formula; space group; theory; remark; result
ordered Mg₁.₅Zn₀.₅Cu; P4/mmm; r2SCAN meta-GGA; -; "volume-normalized absorption cross section of a small nanosphere in water (400–700 nm) 8.1 μm²/μm³; volume-normalized absorption cross section of a small nanosphere in water (700–1350 nm) 2.2 μm²/μm³"
VFe6Sn; P4/mmm; r2SCAN meta-GGA; -; "V 3d partial density of states at the Fermi level per eV per V atom 0.43; Fe 3d partial density of states at the Fermi level per eV per Fe atom 0.71; Sn 5s partial density of states at the Fermi level per eV per Sn atom 0.049; Sn 5p partial density of states at the Fermi level per eV per Sn atom 0.19"
K5Cl4F; I4/mmm; r2SCAN+rVV10; -; average volume per atom 28.3 Å3/atom
C₁₂H₁₄I₆N₂; P1̄; r2SCAN+rVV10; -; "conduction-band effective mass at 14° to the b direction 2.9 m0; electron effective mass at 19° from the normal to the ab plane 4.5 m0; CB effective mass m_e* at 15° from the a* direction 20 m0"
K3CmSb2O6; P-3m1; r2SCAN meta-GGA; -; "average K Bader charge 0.84 e; ⟨q_Bader⟩(Cm) 2.16 e; average Sb Bader charge 1.72 e; average O Bader charge -1.35 e"
SnAl₂Pt₉; P4/mmm; r2SCAN meta-GGA; metallic, and in good metals electrons carry most of the heat; "B/G 2.69; longitudinal elastic wave velocity (v_l) 4.50 km s⁻¹; S-wave velocity V_S 2.24 km s⁻¹; average speed of sound 2.52 km s⁻¹; Debye temperature 302 K; minimum lattice thermal conductivity 0.81 W m-1 K-1"
Au₆Mg₅Sc; Immm; r2SCAN meta-GGA; -; "interband contribution to ε_2 at 3 eV 5.3; interband contribution to ε_2 at 5 eV 3.5"
Bi₂CdCaSr; Cmc2₁; r2SCAN+rVV10 shifted to the HSE06 gap; -; "theoretical offset of the absorption onset above the band gap 0.26 eV; direct absorption onset at α = 10 μm⁻¹ 1.69 eV; coefficient of direct absorption for 589 nm light 21 per μm; ideal solar cell efficiency for a 0.5 μm thick absorber with direct absorption only 8.8 %"
HfLaGe; I4/mmm; r2SCAN meta-GGA; -; "interband contribution to ε_2 at 0.5 eV 27; interband contribution to ε_2 at 0.75 eV 19; interband contribution to ε_2 at 1 eV 16; interband contribution to ε_2 at 1.25 eV 19; interband contribution to ε_2 at 1.5 eV 20; interband contribution to ε_2 at 2 eV 16"
Gd₂H₂I₃Br; P3m1; r2SCAN+rVV10 shifted to the HSE06 gap; -; "direct absorption onset at α = 1 μm⁻¹ 4.20 eV; theoretical offset of the absorption onset above the band gap 0.30 eV; direct absorption onset at α = 10 μm⁻¹ 4.65 eV; coefficient of direct absorption for 589 nm light 0.00 per μm; ideal solar cell efficiency for a 0.5 μm thick absorber with direct absorption only 0.0 %"
La6RuIr2Au; R3; r2SCAN meta-GGA; -; "zz component of the Ru electric-field-gradient tensor in its principal axis system -3.51 ×10²¹ V/m²; asymmetry parameter η of the Ru EFG tensor 0.00; Ru quadrupolar coupling constant C_Q (absolute value) 39.0 MHz; highest Ru NQR frequency 11.7 MHz"
Ba₆Si₂I₃Br; C2/m; r2SCAN+rVV10; -; "number of 4p electrons per bromine atom in filled states 5.8; centre of gravity of the occupied Br 4p states with respect to the Fermi energy -5.75 eV"